DFT results

At the TASK level, interstitial-type O defect near the boundary of non-crystalline HfO2 on non-crystalline InGaZn4O7 (distance to interface 1 = 1.9 Å, in a-HfO2, local coordination 2 Hf + 1 O at q = +2, 4 Hf at q = -2) (remark: one site in one model; a metastable level in HSE06; the same calculation in HSE06 missed its lab check) shows a 0/-1 trap level above the valence band edge of amorphous InGaZn4O7 of 1.25 eV.

According to TASK, missing O atom with 2 H atoms added, near the boundary of amorphous Al2O3 on amorphous InGaZn4O7 (6.4 angstroms inside the InGaZn4O7 (amorphous) from interface 1) (remark: one site in one model; a metastable level in HSE06; the same calculation in HSE06 missed its lab check) has a +1/0 trap level above the valence band edge of amorphous InGaZn4O7 of 1.18 eV.